First-principles data

Compound, Space group, System, expt., Functional, Remark, Result
germanium monoselenide, -, 2D form, -, PBEsol, -, ionization potential (IP) 4.17 eV
trigonal Si3Ge2Sn, P3m1, "neutral missing Ge atom (site 1 of 2), 24-atom simulation cell, with respect to the elemental phases", -, PET-OMat-S (machine-learned potential), -, energy of formation 2.55 eV
trigonal HgMgSeTe, P3m1, "neutral Se on the Te site, cell size N_atoms = 36", -, r²SCANh, -, calculated widest DOS gap near the Fermi level EF 0.851 eV; calculated ε(lowest unoccupied) − ε(highest occupied) 0.851 eV
tetragonal CuCaO2, P4/mmm, -, -, PBEsol, -, N(E) within ~0.4 eV of EF 0.175 states/eV per atom
CuPt-ordered GaP0.5As0.5, -, "(11-20)-oriented surface, film thickness 3.9 Å", -, PBEsol, -, ionization potential (IP) 5.39 eV
monoclinic Al2GaIn2As5, Cm, "(010)-oriented surface, film thickness 4.1 Å", -, PBEsol, -, calculated bandgap energy 1.63 eV
ZnIn2Te4, I-42m, -, -, PBE+D3(BJ), -, formation energy per atom -0.28 eV/atom
WMo2AlN4, P1, "S substituting for N (next to 1 Mo and 2 W), 1 in 12", -, PBE, -, N(E) within ~0.4 eV of EF 0.380 states/eV per atom
triclinic Al2Na2K4As3P, P1, -, -, r²SCAN, -, calculated widest DOS gap near the Fermi level EF 1.623 eV; calculated ε(lowest unoccupied) − ε(highest occupied) 1.623 eV
Ga4P3N, P-43m, -, -, PBE, doubtful, N(E) within ~0.4 eV of EF 0.038 states/eV per atom
monoclinic ordered Sn0.2Si0.1Ge0.7, Cm, -, -, LDA, doubtful: it includes the strain energy of another functional's geometry, formation energy per atom 0.06 eV/atom
hexagonal Co3ScB2, P6/mmm, "C dopant on a B site, 25% C doping", -, PBE, -, "length of lattice vector a 4.885 Å; c-axis lattice parameter 2.933 Å; doped-site bond distance d_avg, averaged over the 6 nearest neighbours 1.988 Å; atomic volume change ΔΩ/Ω0 -1.230 %"
indium(III) nitride, -, "neutral O in an interstitial position, cell size N_atoms = 36", -, PBEsol, -, largest displacement of a host atom 0.545 Å
matlockite-type BaFCl, P4/nmm, "(100)-oriented surface, film thickness 4.4 Å", -, PBE, -, surface energy σ 0.28 J/m^2
orthorhombic ordered Si0.5Ge0.5, Pmma, "(001)-oriented surface, 22.4 Å slab, dangling bonds saturated with H", -, SCAN, -, electron affinity (EA) 3.81 eV
tetragonal ordered Zr0.5Hf0.5O2, P-4m2, "neutral missing Zr atom, 24-atom simulation cell, with respect to the elemental phases", -, PBEsol, -, energy of formation 16.54 eV
α-calcium, -, -, -, PBEsol, -, N(E) within ~0.2 eV of EF 1.313 states/eV per atom; average Fermi velocity 3.835 10⁵ m/s
trigonal Si2CGe, P3m1, "neutral missing Ge atom, 36-atom simulation cell, with respect to the elemental phases", -, PBE, doubtful: it includes the strain energy of another functional's geometry, energy of formation -2.01 eV
tetragonal In2CuO4, I41/amd, -, -, PBEsol, -, N(E) within ~0.4 eV of EF 0.528 states/eV per atom; spin polarisation in the vicinity of the Fermi level -68.62 %; largest single-site spin moment (m_max) 0.594 μB
wurtzite indium(III) arsenide, P63mc, "(10-10)-oriented surface, film thickness 7.4 Å", "InAs (cubic, F-43m): electron affinity 4.9 eV", PBE+D3(BJ), -, electron affinity (EA) 4.05 eV
KGaF4, I-4m2, -, -, LDA, doubtful: the result may owe much to the strain of another method's geometry, calculated minimum vertical band gap 4.673 eV
monoclinic Cd4ZnMg3S8, Pm, -, -, r²SCAN, doubtful: it includes the strain energy of another functional's geometry, alloy formation enthalpy from the Pm parent compounds Mg3Zn5S8 and Mg3Cd5S8 8.028 meV per atom
triclinic NbTaVC3, P-1, "neutral Nb on the Ta site, 24-atom simulation cell, with respect to the elemental phases", -, PET-OMat-S (machine-learned potential), -, energy of formation 0.27 eV
wurtzite cadmium selenide, -, "(10-10)-oriented surface, film thickness 7.4 Å", "bulk CdSe (hexagonal, P63mc): band gap 1.7 eV", HSE06@PBE, -, calculated minimum vertical band gap 2.127 eV